La3Pd2Al4 (C2/m) / r2SCAN / unscreened free-carrier plasma energy ħω_p 2.51 eV / minimum principal-axis bare plasma energy ħω_p,min 1.92 eV / lowest plasmon energy ħω_pl 12.50 eV / localised surface plasmon Q factor (−ε1/ε2) for 633 nm light 0.13 / percentage of solar radiation absorbed by an opaque slab 42 % / visible transmittance T_vis at a film thickness of 10 nm 25 %
Sc3MgHf2 (P4/mmm) / r2SCAN / unscreened free-carrier plasma energy ħω_p 2.97 eV / minimum principal-axis bare plasma energy ħω_p,min 1.66 eV / lowest plasmon energy ħω_pl 14.28 eV / localised surface plasmon Q factor (−ε1/ε2) for 633 nm light 0.15 / percentage of solar radiation absorbed by an opaque slab 40 % / visible transmittance T_vis at a film thickness of 10 nm 28 %
SrYZn2 (P4/mmm) / r2SCAN / unscreened free-carrier plasma energy ħω_p 4.08 eV / minimum principal-axis bare plasma energy ħω_p,min 3.83 eV / lowest plasmon energy ħω_pl 11.53 eV / localised surface plasmon Q factor (−ε1/ε2) for 633 nm light 0.07 / percentage of solar radiation absorbed by an opaque slab 42 % / visible transmittance T_vis at a film thickness of 10 nm 31 %
Ir3Zn8 (C2/m) / r2SCAN / unscreened free-carrier plasma energy ħω_p 4.47 eV / minimum principal-axis bare plasma energy ħω_p,min 3.95 eV / lowest plasmon energy ħω_pl 15.39 eV / percentage of solar radiation absorbed by an opaque slab 47 % / visible transmittance T_vis at a film thickness of 10 nm 28 % / hyperbolic window width 0.00 eV
Ta3Cr (Immm) / r2SCAN / unscreened free-carrier plasma energy ħω_p 6.06 eV / minimum principal-axis bare plasma energy ħω_p,min 4.76 eV / lowest plasmon energy ħω_pl 14.86 eV / percentage of solar radiation absorbed by an opaque slab 37 % / visible transmittance T_vis at a film thickness of 10 nm 20 % / hyperbolic window width 0.00 eV
RaCeMn2O5 (P4/mmm) / r2SCAN+U / unscreened free-carrier plasma energy ħω_p 2.12 eV / lowest plasmon energy ħω_pl 1.30 eV / width of the transparent window on the high-energy side of the plasmon 1.46 eV / percentage of solar radiation absorbed by an opaque slab 76 % / visible transmittance T_vis at a film thickness of 10 nm 91 % / mean ε2 over 800–2500 nm (interband only, no Drude term) 0.55
NbPdGe (Pnma) / r2SCAN / unscreened free-carrier plasma energy ħω_p 2.74 eV / minimum principal-axis bare plasma energy ħω_p,min 2.54 eV / lowest plasmon energy ħω_pl 18.91 eV / percentage of solar radiation absorbed by an opaque slab 46 % / visible transmittance T_vis at a film thickness of 10 nm 19 % / hyperbolic window width 0.00 eV
ZrRhIn5 (P4/mmm) / r2SCAN / unscreened free-carrier plasma energy ħω_p 4.91 eV / minimum principal-axis bare plasma energy ħω_p,min 3.64 eV / lowest plasmon energy ħω_pl 12.75 eV / percentage of solar radiation absorbed by an opaque slab 43 % / visible transmittance T_vis at a film thickness of 10 nm 20 % / hyperbolic window width 0.00 eV
Y2MgRu3 (P63/mmc) / r2SCAN / unscreened free-carrier plasma energy ħω_p 4.04 eV / minimum principal-axis bare plasma energy ħω_p,min 3.04 eV / lowest plasmon energy ħω_pl 8.52 eV / localised surface plasmon Q factor (−ε1/ε2) for 633 nm light 0.12 / percentage of solar radiation absorbed by an opaque slab 38 % / visible transmittance T_vis at a film thickness of 10 nm 19 %
Y2Rh3CuSi4 (P-4m2) / r2SCAN / unscreened free-carrier plasma energy ħω_p 4.46 eV / minimum principal-axis bare plasma energy ħω_p,min 3.12 eV / lowest plasmon energy ħω_pl 17.59 eV / localised surface plasmon Q factor (−ε1/ε2) for 633 nm light 0.55 / percentage of solar radiation absorbed by an opaque slab 37 % / visible transmittance T_vis at a film thickness of 10 nm 41 %
Sc2RuCu (P4/mmm) / r2SCAN / unscreened free-carrier plasma energy ħω_p 5.25 eV / minimum principal-axis bare plasma energy ħω_p,min 4.70 eV / lowest plasmon energy ħω_pl 12.68 eV / localised surface plasmon Q factor (−ε1/ε2) for 633 nm light 0.02 / percentage of solar radiation absorbed by an opaque slab 43 % / visible transmittance T_vis at a film thickness of 10 nm 29 %
CaScPt2Zn (I-4m2) / r2SCAN / unscreened free-carrier plasma energy ħω_p 4.11 eV / minimum principal-axis bare plasma energy ħω_p,min 3.78 eV / lowest plasmon energy ħω_pl 11.37 eV / percentage of solar radiation absorbed by an opaque slab 47 % / visible transmittance T_vis at a film thickness of 10 nm 37 % / hyperbolic window width 0.00 eV